Calculated properties

With r2SCAN, we obtain for BaIn2Sn3 (P6/mmm) an energy width ΔE of the hyperbolic window of 0.00 eV and a mean ε2 over 800–2500 nm (interband only, no Drude term) of 48.

Calculations on Y$_{2}$AuS (Cmcm) with r2SCAN yield an energy width ΔE of the hyperbolic window of 0.00 eV and a mean ε2 over 800–2500 nm (interband only, no Drude term) of 28.

Calculations on La3YGa4 (P4/mmm) with r2SCAN yield an energy width ΔE of the hyperbolic window of 0.00 eV and a mean ε2 over 800–2500 nm (interband only, no Drude term) of 38.

Calculations on YNi2Sn (P63/mmc) with r2SCAN yield an energy width ΔE of the hyperbolic window of 0.00 eV and a mean ε2 over 800–2500 nm (interband only, no Drude term) of 28.

Calculations on MgNi$_{3}$Sn$_{2}$ (P6/mmm) with r2SCAN yield an energy width ΔE of the hyperbolic window of 0.00 eV and a mean ε2 over 800–2500 nm (interband only, no Drude term) of 32.

With r2SCAN, we obtain for Ca$_{3}$MgIn$_{2}$ (P4/mmm) an energy width ΔE of the hyperbolic window of 0.00 eV and a mean ε2 over 800–2500 nm (interband only, no Drude term) of 22.

Calculations on CaNi$_{2}$Zn$_{4}$ (I4/mmm) with r2SCAN yield an energy width ΔE of the hyperbolic window of 0.00 eV and a mean ε2 over 800–2500 nm (interband only, no Drude term) of 31.

Calculations on Y$_{6}$AlS$_{4}$ (Cmcm) with r2SCAN yield an energy width ΔE of the hyperbolic window of 0.00 eV and a mean ε2 over 800–2500 nm (interband only, no Drude term) of 31.

Calculations on ordered YPt$_{2}$In$_{0.5}$Al$_{1.5}$ (P-4m2) with r2SCAN yield an energy width ΔE of the hyperbolic window of 0.00 eV and a mean ε2 over 800–2500 nm (interband only, no Drude term) of 48.

Calculations on NiPtTe$_{2}$ (R3m) with r2SCAN+rVV10 yield an energy width ΔE of the hyperbolic window of 0.00 eV and a mean ε2 over 800–2500 nm (interband only, no Drude term) of 32.

With r2SCAN+rVV10, we obtain for Ag$_{5}$PTe$_{2}$Se$_{4}$ (Amm2) an energy width ΔE of the hyperbolic window of 0.52 eV and a mean ε2 over 800–2500 nm (interband only, no Drude term) of 2.9.

Calculations on Au$_{2}$HfIn (P4/mmm) with r2SCAN yield an energy width ΔE of the hyperbolic window of 0.00 eV and a mean ε2 over 800–2500 nm (interband only, no Drude term) of 34.